Computed values

| compound | space group | system | functional | calculated energy band gap [eV] | expt. |
|---|---|---|---|---|---|
| alpha-GeTe | - | - | HSE06@PBE | 0.74 | optical gap 0.5 eV |
| (010)-oriented CsGeBr$_2$Cl surface | #8 | 4.0 Å film | HSE06@PBE | 4.34 | - |
| (10$\bar{1}$0)-oriented GaInO$_3$ II surface | - | 5.8 Å film | DFT (PBEsol) | 1.39 | bulk GaInO3 (β-Ga2O3 type, C2/m): band gap 3.3 eV (approximate) |
| (100)-oriented Cu$_2$ThSi$_2$ surface | #129 | 8.2 Å film | r2SCAN meta-GGA | 0.00 | - |